{"formula": "Sn2ZnSb2", "sg": "P3m1", "xc": "optB88-vdW", "formation energy [eV/atom]": 0.08}
{"formula": "Tl4RuO4", "sg": "C2/m", "xc": "DFT-r2SCAN", "formation energy [eV/atom]": -0.76}
{"formula": "TaW3S7Te", "sg": "P3m1", "xc": "r²SCAN+rVV10", "remark": "doubtful: it includes the strain energy of another functional's geometry", "formation energy [eV/atom]": -0.90}
{"formula": "Pb3LaSe4", "sg": "Cmmm", "xc": "DFT-PBEsol", "formation energy [eV/atom]": -0.87}
{"formula": "Pb2Mg6Se7S", "sg": "Cm", "xc": "DFT-PBEsol", "remark": "doubtful: it relaxed to a cell whose proportions differ from the given one's by over 8%", "formation energy [eV/atom]": -1.04}
{"formula": "Sc3SiSe2", "sg": "C2/c", "xc": "DFT-PBEsol", "formation energy [eV/atom]": -1.42}
{"formula": "Sn3Ge3Se5Te", "sg": "P4mm", "xc": "DFT-PBEsol", "formation energy [eV/atom]": -0.30}
{"formula": "GaAl3AsSb3", "sg": "P3m1", "xc": "DFT-HSE06", "remark": "doubtful: it includes the strain energy of another functional's geometry", "formation energy [eV/atom]": -0.30}
{"formula": "BaRh2Sb2", "sg": "I4/mmm", "xc": "DFT-PBEsol", "formation energy [eV/atom]": -0.68}
{"formula": "Rb2AsSiH", "sg": "P2_1/m", "xc": "DFT-r2SCAN", "formation energy [eV/atom]": -0.35}
{"formula": "La3Pd2O7", "sg": "I4/mmm", "xc": "DFT-r2SCAN", "formation energy [eV/atom]": -2.36}
{"formula": "Pb2BO3Br", "sg": "P321", "xc": "LAK", "formation energy [eV/atom]": -1.97}
{"formula": "Li2GeBr4", "sg": "I4/mmm", "xc": "r²SCAN+rVV10", "formation energy [eV/atom]": -1.18}
{"formula": "BeHgGe2P4", "sg": "I-4", "xc": "DFT-PBEsol", "formation energy [eV/atom]": -0.11}
{"formula": "InBiSb2S3Te3", "sg": "Cm", "case": "Cm order with 100% unlike pairs", "xc": "DFT-r2SCAN", "remark": "doubtful: it includes the strain energy of another functional's geometry", "formation energy [eV/atom]": -0.28}
{"formula": "Al6N5As", "sg": "R3", "xc": "DFT-PBEsol", "formation energy [eV/atom]": -1.12}